Relaxed structures from a DFT study of N on O's site near the interface of amorphous Al2O3 on amorphous InGa3Zn2O8

They can include metastable forms and reference structures, such as a clean host or a free molecule. Learned potentials proposed many of the starting structures, and made any amorphous part.

A periodic cell (Al104Ga60In20NO315Zn40, charge +3), relaxed in HSE06:
540
Lattice="11 11 0 -11 11 0 0 0 25.3497" pbc="T T T"
Ga -2.519 14.92 0.129
Ga -2.626 3.939 0.233
O 0.258 9.916 0.226
O 7.913 9.284 0.259
O -3.153 9.431 0.26
Ga -5.697 16.171 0.273
O 0.324 20.943 0.261
In 2.618 14.882 0.392
In 2.45 4.026 0.541
Zn 7.578 11.269 0.721
Zn 3.613 11.598 0.696
Zn -7.38 11.833 0.7
O -5.331 7.237 0.791
Zn -3.31 11.481 0.79
Ga -1.427 9.112 0.89
Ga 5.582 16.229 0.928
Ga 3.47 18.349 0.944
Ga -1.342 20.104 0.89
O 6.188 6.779 0.967
O -1.9 16.461 1.011
O 3.686 5.62 1.101
O 3.732 16.492 1.099
In 0.1 17.19 1.144
O -2.109 5.508 1.192
In -0.123 6.209 1.174
Ga 3.187 7.43 1.204
O 5.802 14.152 1.184
O -5.106 14.38 1.188
O 1.579 18.768 1.159
O 1.371 7.767 1.252
O -1.817 13.771 1.404
O -1.992 2.892 1.613
Zn 0.144 13.861 1.55
O 3.283 9.963 1.696
O 0.446 11.945 1.707
O 2.99 13.256 1.657
O -7.987 13.426 1.712
O 0.332 1.026 1.777
Zn -0.05 2.922 1.755
Zn -9.558 9.788 1.874
Zn 1.4 9.953 1.873
O -7.78 10.408 1.923
O 9.026 10.534 2.111
O -1.952 10.571 2.114
O 6.327 11.326 2.213
O 0.81 4.599 2.315
O -1.17 7.829 2.308
O -4.467 11.743 2.318
O 0.855 15.498 2.3
O -0.985 18.829 2.269
Ga 6.039 13.069 2.612
Zn -2.464 17.449 2.623
O 4.208 7.81 2.719
O -7.058 7.951 2.697
O -5.011 5.503 2.769
Zn -2.703 6.491 2.814
Ga 5.838 6.965 2.838
Ga -4.905 13.495 2.781
Ga -5.383 7.301 3.145
O -3.772 8.095 3.133
Ga -0.687 11.435 3.122
Zn -1.891 14.539 3.113
O 7.371 7.912 3.17
Ga 10.241 11.437 3.186
Zn -2.346 3.736 3.271
Ga 3.938 9.659 3.397
In 7.346 9.928 3.444
In -3.711 10.115 3.372
Ga -7.154 9.907 3.515
Ga 2.845 12.977 3.451
Ga -8.03 13.185 3.503
O 0.392 9.908 3.608
O 0.445 20.929 3.621
Ga -0.297 8.172 3.891
O 4.639 13.538 3.854
O 7.236 13.528 3.931
Zn 4.787 15.566 3.905
O -4.864 16.487 3.88
O 1.051 17.79 3.913
Ga -0.184 19.139 3.91
O 0.961 6.866 4.045
O 2.98 11.267 4.018
O -6.249 13.389 4.035
O -3.562 13.917 4.033
O -1.802 16.22 4.008
Ga 1.313 4.972 4.078
Ga 1.264 15.875 4.059
O -1.016 12.911 4.167
O -1.036 1.979 4.26
O -2.375 5.294 4.331
Zn 2.903 18.2 4.313
O 5.498 9.757 4.378
O -5.555 10.023 4.394
O 1.802 3.127 4.497
O -7.929 11.558 4.492
O 1.762 13.94 4.56
O 3.114 16.228 4.684
O 8.73 10.801 4.802
O -2.413 10.789 4.892
O -5.863 7.271 5.022
O -7.946 8.998 5.028
O 2.981 5.424 5.077
O 3.136 8.878 5.112
Zn 1.743 10.317 5.066
Zn -9.342 10.362 5.15
Ga -2.883 12.594 5.187
Ga 8.228 12.59 5.186
Zn 4.867 5.601 5.335
In -3.263 15.784 5.381
Zn 2.302 7.204 5.466
O -1.086 8.11 5.538
Ga -6.293 12.201 5.533
Ga 5.405 13.423 5.582
O -0.931 19.112 5.556
O 5.786 15.246 5.67
Zn -0.434 3.041 5.833
O 0.402 4.777 5.767
Zn -0.254 13.849 5.756
O 0.48 15.712 5.786
Ga -6.098 8.925 5.943
Ga 4.904 8.922 5.933
O -4.475 12.124 6.124
O 6.583 12.122 6.092
In -3.329 5.011 6.189
O 5.421 7.232 6.234
Zn 4.686 16.963 6.345
Zn -0.465 6.395 6.426
O -2.188 13.812 6.436
Zn -0.468 17.337 6.377
O -2.366 2.921 6.507
In 2.34 3.917 6.516
In 2.409 14.9 6.49
In -2.18 9.522 6.555
In 9.206 9.732 6.577
O 0.62 10.496 6.57
O -4.931 15.436 6.65
O -7.144 13.438 6.731
O 3.944 13.388 6.741
O 0.514 21.301 6.679
O 7.209 9.241 6.895
O -6.452 10.67 6.856
O -4.211 9.112 6.967
O -2.323 16.967 7
O 1.223 7.333 7.185
O 4.66 10.195 7.247
Zn 7.035 7.199 7.347
O 0.804 2.523 7.402
O -1.963 5.836 7.432
O 0.948 13.523 7.42
Ga 6.435 10.806 7.481
O -4.835 6.058 7.616
Ga -4.62 10.866 7.616
Zn 1.648 11.712 7.612
O 1.017 17.997 7.566
O -6.792 8.191 7.652
Ga 0.655 8.998 7.667
Zn -9.659 11.671 7.743
O 3.517 16.19 7.711
Ga 0.735 19.741 7.794
N -4.816 16.049 7.92
O 3.064 5.21 7.993
O -2.604 11.155 8.08
O 8.621 11.305 8.053
O -1.083 8.95 8.348
In -3.093 13.375 8.298
Ga -6.706 12.962 8.421
Ga -7.224 9.87 8.483
Ga 4.389 12.918 8.467
In 7.931 13.327 8.497
O -0.981 20.032 8.514
Zn 2.468 6.932 8.711
O 6.078 12.235 8.702
O -4.97 12.422 8.733
O -3.896 15.311 8.709
Zn 2.602 17.644 8.742
In -4.962 7.833 8.757
O -7.961 11.692 8.818
Ga 4.58 4.918 8.948
O 4.07 7.953 8.925
O -8.994 9.434 8.864
O 1.838 9.546 8.903
Ga 3.812 9.78 8.935
O 3.118 11.691 8.891
Ga 5.278 15.89 8.899
Zn -2.206 16.3 8.877
O -4.027 4.084 9.077
Ga 0.227 13.795 9.132
Ga 0.192 2.748 9.155
Zn -2.374 5.222 9.198
O -5.459 9.929 9.332
O -3.458 18.51 9.288
O -1.489 14.383 9.352
O -1.477 3.31 9.544
O 0.134 0.846 9.578
O 0.018 11.951 9.623
O 4.307 14.354 9.593
Ga 9.472 10.94 9.721
Ga -1.609 11.001 9.733
O -6.819 14.239 9.723
O 1.42 15.025 9.842
Ga -1.798 19.04 9.847
O 1.369 3.907 9.933
O -6.287 6.377 9.945
O -3.33 7.38 9.929
Ga -1.621 8.004 9.855
O 5.464 9.941 9.953
In 5.718 7.892 10.22
O -1.005 6.335 10.253
Zn -9.177 10.94 10.295
Zn 1.682 11.073 10.258
O -1.328 17.329 10.375
O 4.862 5.895 10.467
Zn -4.812 11.452 10.538
O -2.882 12.147 10.52
O 8.189 12.101 10.552
O 1.827 17.908 10.603
Zn 6.311 11.472 10.689
O 1.992 6.821 10.818
Ga 2.916 14.411 10.807
Ga 2.766 3.166 10.897
O -1.304 9.542 10.933
O -1.48 20.503 11.01
O 2.861 9.85 11.238
In 0.429 16.447 11.167
In 0.421 5.316 11.26
O -8.057 9.729 11.283
O 2.295 12.756 11.415
O -8.762 12.541 11.495
In -1.911 2.595 11.739
Ga 3.565 6.11 11.693
Zn -3.208 6.354 11.747
In -1.912 13.598 11.694
Ga 4.43 17.354 11.781
Ga 2.131 19.234 11.877
Ga 2.098 8.399 11.97
O -0.134 14.58 12.049
O 3.549 15.659 12.024
Zn -3.009 17.289 12.021
O 6.343 7.413 12.111
O -5.787 12 12.098
O 5.229 12.19 12.132
O -0.124 3.503 12.172
O 3.097 4.413 12.22
O -2.812 4.514 12.164
O -2.885 15.416 12.181
O -4.955 6.955 12.403
Zn 3.597 11.254 12.394
Zn -7.397 11.041 12.534
O -0.784 0.957 12.833
Ga -1.212 9.167 12.826
O -0.761 12.046 12.794
Ga 1.01 12.511 12.779
Ga 0.989 1.389 12.886
O 3.453 7.473 12.937
O -2.544 7.9 12.921
O 3.45 18.45 12.948
Ga -1.131 20.184 12.875
O 0.553 8.352 13.01
O 0.595 19.351 12.988
O -2.362 18.822 13.152
O 0.527 5.655 13.321
O 0.511 16.68 13.266
Ga -4.862 12.782 13.447
O 1.945 11.038 13.461
Ga 6.162 12.914 13.496
Ga -4.281 8.271 13.571
Ga 6.856 8.398 13.574
O -9.059 10.946 13.562
O -3.017 13.058 13.627
O 8.011 13.129 13.634
O -5.048 14.605 13.68
O 6.001 14.728 13.745
O -4.45 10.068 13.822
O 6.658 10.177 13.815
Zn -6.894 15.051 13.796
Al 0.111 15.068 13.846
Zn 4.113 15.144 13.763
Al 0.14 4.038 13.936
Al -3.17 4.141 13.86
Al -3.217 15.012 13.87
O 1.352 13.796 13.981
O 1.328 2.704 14.055
Al 0.657 7.066 14.301
Al 0.667 18.077 14.273
O -1.301 10.035 14.441
O 9.725 10.031 14.505
Ga -1.577 11.941 14.593
Ga 9.424 11.934 14.631
O -1.505 14.972 14.592
O -1.499 4.007 14.651
O -3.49 5.65 14.822
Al -7.265 7.499 14.808
Al 3.755 7.489 14.787
O -3.51 16.592 14.754
O 4.218 5.699 14.965
O 5.798 7.626 15.011
O 3.386 9.291 15.039
O 4.208 16.716 15.008
O -5.226 7.627 15.107
O -7.589 9.286 15.118
Al 2.031 10.478 15.108
O 2.101 6.8 15.221
Al -8.957 10.443 15.219
O -5.49 12.343 15.171
O 5.53 12.409 15.194
O 2.087 17.8 15.22
O -0.675 7.299 15.383
Al -4.515 10.839 15.379
Al 6.5 10.908 15.379
O -0.636 18.274 15.404
O 3.307 3.426 15.541
O 3.301 14.44 15.5
Al -5.121 5.811 15.639
Al -5.116 16.795 15.6
Al -2.221 17.498 15.708
Al 1.501 2.507 15.837
O 0.856 4.303 15.803
Al 2.542 5.134 15.848
Al -2.237 6.519 15.802
O -0.425 12.9 15.848
Al 1.504 13.512 15.776
O 0.824 15.294 15.801
Al 2.527 16.141 15.833
O -0.46 1.91 15.919
O -2.916 11.369 15.945
Al -1.033 9.019 15.962
O 0.715 9.661 16.008
O 8.088 11.407 15.971
O 2.339 11.953 16.012
Al -1.014 19.984 15.983
O -2.719 8.255 16.107
O -8.678 11.954 16.071
O -2.713 19.22 16.08
O 0.709 20.636 16.087
Al -6.188 13.697 16.2
Al 4.805 13.749 16.207
Al -1.19 3.554 16.42
Al -1.137 14.556 16.372
O 5.763 9.797 16.499
O -5.141 15.129 16.465
O 5.834 15.171 16.528
O -5.235 9.796 16.571
Al 6.621 8.217 16.713
Al 4.099 9.346 16.673
Al -4.372 8.224 16.778
Al -6.895 9.33 16.77
O -1.958 16.181 16.906
O -2.872 2.892 17.018
O -1.955 5.19 16.972
O -6.903 7.617 17.019
O 4.107 7.633 16.967
O -2.831 13.868 16.954
O -4.264 17.383 17.141
O -4.233 6.395 17.192
Al -3.614 15.416 17.336
Al -3.639 4.454 17.4
Al -2.938 12.217 17.504
Al 8.056 12.234 17.532
O 2.65 5.311 17.593
O -8.057 10.193 17.645
O 2.985 10.188 17.619
O 2.628 16.3 17.575
Al 1.218 9.622 17.733
O -6.621 12.952 17.694
O 4.383 12.97 17.691
O 1.637 13.569 17.736
O 1.63 2.594 17.773
Al 1.199 20.621 17.816
Al -8.244 12.026 17.932
Al 2.776 12.019 17.892
Al 2.957 6.978 18.144
O -0.706 9.135 18.084
Al 2.932 17.956 18.15
O -0.59 3.483 18.207
O 1.498 7.963 18.213
O -0.569 14.474 18.18
O -0.724 20.127 18.157
O 6.617 11.612 18.346
O 1.484 18.951 18.259
Al 1.321 4.336 18.397
O 6.935 8.545 18.436
O -4.368 11.641 18.357
Al 1.3 15.328 18.357
O -4.052 8.543 18.504
O -1.509 11.831 18.477
O 9.444 11.833 18.545
Al 0.05 12.806 18.532
Al 0.016 1.823 18.557
O 0.248 5.725 18.643
O -10.01 11.237 18.589
O 1.036 11.205 18.566
O 0.232 16.723 18.624
Al -1.431 16.054 18.94
Al -3.655 17.842 18.895
Al -1.428 5.069 18.96
Al -3.632 6.849 18.966
Al -0.129 7.445 18.96
Al -0.157 18.434 18.974
O -3.399 4.813 19.115
O -1.882 6.881 19.08
O -3.402 15.771 19.056
O -1.913 17.851 19.064
Al -5.791 12.557 19.231
Al 5.225 12.568 19.226
Al -1.414 10.265 19.338
Al -4.52 10.076 19.412
Al 6.494 10.064 19.364
Al 9.55 10.256 19.393
O -6.192 9.38 19.621
O -7.535 11.941 19.697
O 3.499 11.911 19.674
O 3.547 6.813 19.782
O 4.893 9.325 19.759
O 3.594 17.784 19.753
O 2.066 15.225 20.042
O 2.052 4.229 20.099
O 6.059 6.442 20.056
O -4.918 6.462 20.13
O 6.059 13.925 20.141
O -2.91 10.132 20.222
O 0.641 12.883 20.232
O -4.997 13.926 20.159
O 0.609 1.935 20.255
O 8.042 10.009 20.261
Al 1.171 11.123 20.458
Al -9.889 11.188 20.482
Al -4.733 15.702 20.475
Al 6.261 15.719 20.548
Al -5.985 7.86 20.6
O 2.298 9.701 20.647
O -8.807 9.753 20.589
O -5.212 11.468 20.632
O 5.815 11.477 20.642
O -1.134 4.707 20.685
O 0.307 7.513 20.679
Al 5.032 7.799 20.702
O -0.393 10.316 20.739
Al -7.121 10.47 20.697
Al 3.954 10.493 20.706
O -1.089 15.679 20.66
O 0.267 18.501 20.694
Al 3.08 16.498 20.817
O -0.452 21.386 20.799
Al 3.05 5.518 20.85
Al 1.513 13.995 21.214
Al 1.434 3.041 21.29
O 4.495 15.613 21.43
O 4.507 4.717 21.506
Al 0.117 5.843 21.522
Al -4.364 12.812 21.499
Al 6.667 12.837 21.481
Al 0.189 16.798 21.512
Al 1.828 19.162 21.516
Al 1.857 8.115 21.562
O -4.65 8.654 21.566
O 6.37 8.439 21.78
O 1.868 6.221 21.94
O -7.29 8.23 21.852
Al 7.72 9.486 21.934
Al -3.288 9.624 21.881
O -2.676 13.356 21.913
O -3.665 15.915 21.933
O 1.932 17.279 21.887
O 3.743 7.993 22.006
O 8.342 13.305 22
O -3.712 4.877 22.06
Al -2.017 15.16 22.082
Al -2.022 4.213 22.167
O 2.87 13.378 22.234
O 1.171 11.382 22.256
O -9.856 11.456 22.278
O 0.651 14.997 22.332
O 0.472 3.967 22.399
O -8.191 13.528 22.37
O 4.082 10.818 22.536
O -6.978 10.956 22.511
Al -0.239 10.175 22.552
Al -0.244 21.214 22.599
O -1.794 9.093 22.692
Al 4.273 14.366 22.665
Al -6.74 14.469 22.738
O -1.745 20.043 22.713
O -1.135 6.06 22.756
O -3.795 11.155 22.826
O -1.035 16.985 22.786
O 7.214 10.983 22.92
O 5.751 13.43 22.867
O -5.304 13.46 22.873
O 0.93 8.817 23.042
Al 2.648 11.759 23.042
O 0.956 19.872 23.023
Al -8.397 11.857 23.075
Al -6.66 7.984 23.448
Al -2.408 12.409 23.415
Al -4.207 16.769 23.359
Al -4.322 5.801 23.455
O -5.882 6.458 23.491
Al -1.671 7.509 23.51
Al 8.514 12.292 23.469
Al -1.55 18.459 23.513
Al 4.299 7.836 23.639
Al 5.518 10.657 23.613
Al -5.508 10.874 23.552
O -0.921 11.499 23.804
O -1.57 14.658 23.83
O 5.21 6.332 23.887
O 10.06 11.49 23.883
O -1.671 3.812 23.965
O -3.331 7.165 24.032
Al 0.185 14.954 23.986
O -3.224 18.079 23.988
Al 0.094 3.983 24.076
O -5.505 9.203 24.146
O 5.493 9.005 24.344
O 4.164 14.454 24.419
O -6.763 14.728 24.522
O -7.978 8.1 24.62
O -4.146 15.45 24.593
O 2.936 7.989 24.742
O 2.204 11.48 24.686
O -8.822 11.619 24.733
O -4.273 4.627 24.847
Al 1.106 8.413 24.795
O -3.353 12.914 24.825
Al 5.787 13.513 24.774
Al -5.089 13.617 24.782
Al 1.196 19.457 24.759
O 5.2 11.787 24.927
O -5.806 11.942 24.934
O 7.603 12.869 24.88
O 0.952 5.215 24.983
O -0.682 7.729 24.969
O 0.679 13.569 24.981
O 1.07 16.115 24.961
O -0.556 18.725 24.955
O 0.582 2.656 25.131
Al 6.786 8.023 25.135
Al -4.328 8.24 25.069
Al 0.48 11.744 25.13
Al 0.459 0.815 25.253
